DFT results

MgPdZnGe [F-43m, cubic]
functional: r²SCAN
hyperbolic bandwidth: 0.00 eV
chroma C*: 5
L*: 84
CIELAB red–green component: -1
colour coordinate b*: -5
lowest of the three principal plasma energies: 4.82 eV

ThCoGa [P-62m]
functional: r²SCAN
hyperbolic bandwidth: 0.00 eV
chroma C*: 2
L*: 79
CIELAB red–green component: 2
colour coordinate b*: -1
lowest of the three principal plasma energies: 2.74 eV

NaAg6Te4 [I4/mmm, tetragonal]
functional: r2SCAN+rVV10
hyperbolic bandwidth: 0.00 eV
chroma C*: 2
L*: 64
CIELAB red–green component: 0.00
colour coordinate b*: -1
lowest of the three principal plasma energies: 2.08 eV

CuBeAl [Imma, orthorhombic]
functional: r²SCAN
hyperbolic bandwidth: 0.00 eV
chroma C*: 5
L*: 83
CIELAB red–green component: -4
colour coordinate b*: -3
lowest of the three principal plasma energies: 5.73 eV

Li2ZnIn2 [P4/m, tetragonal]
functional: r²SCAN
hyperbolic bandwidth: 0.00 eV
chroma C*: 0.00
L*: 93
CIELAB red–green component: 0.00
colour coordinate b*: 0.00
lowest of the three principal plasma energies: 6.91 eV

Hg5O [P-3m1]
functional: r2SCAN+rVV10
hyperbolic bandwidth: 0.05 eV
chroma C*: 5
L*: 84
CIELAB red–green component: 3
colour coordinate b*: 4
lowest of the three principal plasma energies: 3.81 eV

RbCuAu2 [P6/mmm, hexagonal]
functional: r2SCAN+rVV10
hyperbolic bandwidth: 2.02 eV
chroma C*: 2
L*: 75
CIELAB red–green component: 1
colour coordinate b*: -2
lowest of the three principal plasma energies: 2.73 eV

ThZn2 [P6/mmm, hexagonal]
functional: r²SCAN
hyperbolic bandwidth: 0.00 eV
chroma C*: 2
L*: 87
CIELAB red–green component: -2
colour coordinate b*: 2
lowest of the three principal plasma energies: 4.38 eV

CaNiCd2 [Cmcm, orthorhombic]
functional: r²SCAN
hyperbolic bandwidth: 0.00 eV
chroma C*: 7
L*: 84
CIELAB red–green component: -2
colour coordinate b*: 7
lowest of the three principal plasma energies: 3.59 eV

Li3AlGe [R3m, rhombohedral]
functional: r²SCAN
hyperbolic bandwidth: 0.00 eV
chroma C*: 3
L*: 77
CIELAB red–green component: -2
colour coordinate b*: -2
lowest of the three principal plasma energies: 2.90 eV

YMgAu2 [Fm-3m]
functional: r²SCAN
hyperbolic bandwidth: 0.00 eV
chroma C*: 21
L*: 82
CIELAB red–green component: 7
colour coordinate b*: 20
lowest of the three principal plasma energies: 6.66 eV

ThGeS [I4/mmm]
functional: r²SCAN
hyperbolic bandwidth: 0.82 eV
chroma C*: 0.00
L*: 68
CIELAB red–green component: 0.00
colour coordinate b*: 0.00
lowest of the three principal plasma energies: 1.24 eV

Mg2PdIn [P4/mmm, tetragonal]
functional: r2SCAN+rVV10
hyperbolic bandwidth: 0.00 eV
chroma C*: 2
L*: 87
CIELAB red–green component: 2
colour coordinate b*: -1
lowest of the three principal plasma energies: 7.30 eV

I [Cmcm, orthorhombic]
functional: r2SCAN+rVV10
hyperbolic bandwidth: 3.50 eV
chroma C*: 2
L*: 66
CIELAB red–green component: 1
colour coordinate b*: -2
lowest of the three principal plasma energies: 0.76 eV

CaNiOsSi2 [I-4m2]
functional: r2SCAN+rVV10
hyperbolic bandwidth: 0.00 eV
chroma C*: 10
L*: 75
CIELAB red–green component: 1
colour coordinate b*: 10
lowest of the three principal plasma energies: 4.09 eV

KPt2 [Fd-3m, cubic]
functional: r²SCAN
hyperbolic bandwidth: 0.00 eV
chroma C*: 4
L*: 86
CIELAB red–green component: -4
colour coordinate b*: 2
lowest of the three principal plasma energies: 5.10 eV

Li2SrSi [Pmmn, orthorhombic]
functional: r²SCAN
hyperbolic bandwidth: 0.02 eV
chroma C*: 7
L*: 77
CIELAB red–green component: -2
colour coordinate b*: 6
solar absorptivity of a planar surface: 57 %

Pd2AuTe3Se3 [P31m]
functional: r2SCAN+rVV10
hyperbolic bandwidth: 0.00 eV
chroma C*: 3
L*: 91
CIELAB red–green component: -1
colour coordinate b*: 3
lowest of the three principal plasma energies: 4.53 eV

HfSeI [P4_2/mmc, tetragonal]
functional: r2SCAN+rVV10
hyperbolic bandwidth: 1.16 eV
chroma C*: 6
L*: 60
CIELAB red–green component: -2
colour coordinate b*: -6
lowest of the three principal plasma energies: 1.06 eV

HfTe4 [P4/nmm, tetragonal]
functional: r²SCAN
hyperbolic bandwidth: 0.61 eV
chroma C*: 3
L*: 77
CIELAB red–green component: -2
colour coordinate b*: 2
lowest of the three principal plasma energies: 0.21 eV

SrPd2Si2 [I4/mmm]
functional: r²SCAN
hyperbolic bandwidth: 0.00 eV
chroma C*: 20
L*: 80
CIELAB red–green component: 2
colour coordinate b*: 20
lowest of the three principal plasma energies: 5.30 eV

KTh2Te6 [I4/mmm, tetragonal]
functional: r²SCAN
hyperbolic bandwidth: 0.61 eV
chroma C*: 9
L*: 66
CIELAB red–green component: 3
colour coordinate b*: 9
lowest of the three principal plasma energies: 0.21 eV

KNi2In9 [P6/mmm, hexagonal]
functional: r²SCAN
hyperbolic bandwidth: 0.00 eV
chroma C*: 2
L*: 85
CIELAB red–green component: 2
colour coordinate b*: 0.00
lowest of the three principal plasma energies: 3.49 eV

Nb3Pd [Pm-3n]
functional: r²SCAN
hyperbolic bandwidth: 0.00 eV
chroma C*: 2
L*: 85
CIELAB red–green component: -1
colour coordinate b*: -1
lowest of the three principal plasma energies: 3.01 eV

Mg3PdZn3Al2 [P-62m, hexagonal]
functional: r²SCAN
hyperbolic bandwidth: 0.00 eV
chroma C*: 2
L*: 89
CIELAB red–green component: 1
colour coordinate b*: 1
lowest of the three principal plasma energies: 5.47 eV

CaAuGa [Pnma, orthorhombic]
functional: r²SCAN
hyperbolic bandwidth: 0.00 eV
chroma C*: 5
L*: 78
CIELAB red–green component: -2
colour coordinate b*: -4
lowest of the three principal plasma energies: 3.23 eV

Mg2AuZn3 [P6_3/mmc, hexagonal]
functional: r²SCAN
hyperbolic bandwidth: 0.00 eV
chroma C*: 4
L*: 89
CIELAB red–green component: 1
colour coordinate b*: 4
lowest of the three principal plasma energies: 5.27 eV

Mg3NiPt2Sn3 [I-4m2, tetragonal]
functional: r²SCAN
hyperbolic bandwidth: 0.00 eV
chroma C*: 18
L*: 82
CIELAB red–green component: 0.00
colour coordinate b*: 18
lowest of the three principal plasma energies: 5.79 eV

Sr2Pd6B [Fm-3m, cubic]
functional: r²SCAN
hyperbolic bandwidth: 0.00 eV
chroma C*: 7
L*: 75
CIELAB red–green component: 0.00
colour coordinate b*: 7
lowest of the three principal plasma energies: 3.99 eV

Y4NiZn3 [Im-3m, cubic]
functional: r²SCAN
hyperbolic bandwidth: 0.00 eV
chroma C*: 4
L*: 74
CIELAB red–green component: 0.00
colour coordinate b*: 4
lowest of the three principal plasma energies: 3.58 eV

CsScPt4P2 [P4/mmm, tetragonal]
functional: r2SCAN+rVV10
hyperbolic bandwidth: 0.00 eV
chroma C*: 3
L*: 72
CIELAB red–green component: 2
colour coordinate b*: 3
lowest of the three principal plasma energies: 1.49 eV

KTl2 [P6_3/mmc, hexagonal]
functional: r²SCAN
hyperbolic bandwidth: 0.00 eV
chroma C*: 5
L*: 88
CIELAB red–green component: -1
colour coordinate b*: 5
lowest of the three principal plasma energies: 4.24 eV